Calculated properties

When niobium cobalt carbide (Nb3CoC4) (space group Pm-3m) is calculated with r²SCAN, the cell volume per atom is 10.8 Å³/atom.
We ran PET-OMat-S (machine-learned potential) on Ti3MoCo2 (space group Cmmm) and found that its cell volume per atom is 14.0 Å³/atom.
We ran SCAN on intermetallic PtRh3Al4 (space group Im-3m) and found that its cell volume per atom is 13.2 Å³/atom.
We ran MACE-MPA-0 (machine-learned potential) on Hf2NiC (space group Cmcm) and found that its cell volume per atom is 14.4 Å³/atom.